Computed values

PET-MAD-S 1.6 (machine-learned potential) run on CdGa4P4Se (R3m) finished: elastic constant C44 = 33.62 GPa, Poisson's ratio (Hill average) = 0.261, longitudinal speed of sound in a polycrystal = 5.239 km/s, transverse speed of sound in a polycrystal = 2.980 km/s, elastic Debye temperature = 354.0 K
HSE06+BSE run on GeZrO₃ (Pm-3m) finished: median energy of the optical transitions = 4.717 eV
HSE06 run on BaGe₆ (Cmcm) finished: calculated band gap = 0.00 eV
r2SCAN run on IrAlO₄ (I4₁md), P = 10 GPa finished: refractive index at 589 nm = 2.265